DFT results

1. amorphous InGaZnO4, H atom (of a hydroxyl; nearest O at 1.000 and 1.61 Å; its O has Ga at 1.96 Å (which has 5 O), Zn at 2.07 Å (5 O), In at 2.55 Å (5 O)) at interstitial H (charge -1; as a hydroxyl; nearest metals Ga at 2.6 Å, Zn at 2.6 Å, Zn at 2.8 Å, In at 2.9 Å and In at 3.1 Å): HSE06 on r2SCAN geometries (remark: such values missed their lab check, which had only other elements; a learned potential made the glass; metals trap two of the electrons, and in HSE06 such forms are almost never as stable as charge +1) ²H NMR quadrupolar coupling parameter C_Q 0.189 MHz, quadrupolar asymmetry 0.02